With HSE06 hybrid DFT, we obtain for the complex formed by a Cl atom occupying an O lattice site and a N atom occupying an O lattice site in monoclinic ZrO₂ (space group No. 14) (charge +1, spin 1/2, on the O site with 3 Zr at a mean 2.09 Å and the O site with 3 Zr at a mean 2.09 Å, about C1 symmetry, nucleus: Zr with 6 O at 2.06 to 2.30 Å and 1 N at 2.16 Å, 2.16 Å from the atom with the most spin) (remark: this charge is never the stable one; the isotropic part lacks core polarization) an axial hyperfine parameter b of ⁹¹Zr (defined by A∥ = a + 2b) of -1.81 MHz.
Calculations on the complex formed by a Sc atom occupying a Hf lattice site and the H interstitial in HfZrO₄ (space group No. 7) (polar orthorhombic phase, Hf and Zr in alternate (001) planes, charge -1, spin 1/2, about C1 symmetry, nucleus: Zr with 7 O at 2.05 to 2.25 Å, 3.54 Å from the atom with the most spin) with DD-PBE0 on HSE06 geometries (remark: hardly checked against measurements for such a metal; this charge is never the stable one; the orbital term is left out, and may be large; the isotropic part lacks core polarization) yield an axial hyperfine parameter b of ⁹¹Zr (defined by A∥ = a + 2b) of 0.97 MHz.